DFT results

Formula, Case, Functional, Remark, Result
the aqueous cleavage of the Ti-N bond of Ti(NH2)3-NHTi(NH2)3 (a cluster model of a nitrogen-rich nitride of Ti) by H2O2 (keeping its O-O bond), "3 further explicit waters, etchant at 1 mol/L, a path on which the metal first binds the new group", LC-ωPBE-D3(BJ)/SMD//B3LYP-D4, "this method missed its lab check; includes the metal's uptake of water; the metal may hold too few waters; forms with a further bridge, which can be much lower, were left out", "ΔG(TS4) vs. separated reactants (Ti–N cleavage, 25 °C) -466.9 kJ/mol"
cleavage of the Si–O bond by H3PO4 in water for the SiF3-OSiH3 cluster model of SiO2, "associative attack at 1 molar etchant, with 4 more water molecules included explicitly", r2SCAN-D4/SMD//B3LYP-D4, this method missed its lab check, "Gibbs free energy change at 25 °C from the separated reactants to transition state 4 (H-transfer step) 22.3 kJ/mol; ΔG for forming the fourth intermediate, an adduct, from the isolated reactants at 25 °C 15.1 kJ/mol; ΔG of TS5 (Si–O cleavage) vs. separated reactants at 25 °C 37.1 kJ/mol; product-complex free energy at 25 °C, referenced to the free reactants 22.2 kJ/mol"